First-principles data

Compound & Symmetry & Functional & net magnetic moment μ [Bohr magnetons per atom] \\
\hline
scandium gold silicide ScAuSi & No. 187 & r2SCAN+rVV10 & 0.00 \\
intermetallic PdAg24Sn7 & No. 44 & r²SCAN & 0.00 \\
chalcopyrite lithium indium telluride & - & r²SCAN & 0.00 \\
cerium manganese germanide CeMnGe & No. 129 & r²SCAN & 0.00 \\
Ca2Mn2As2O & No. 12 & r²SCAN & 0.00 \\
Na6MgTi3Si2O8(PO4)4 & No. 1 & r²SCAN & 0.00 \\
titanium tantalum nitride Ti7TaN8 & No. 225 & PBEsol & 0.00 \\
intermetallic La4Mg3In & No. 166 & r²SCAN & 0.00 \\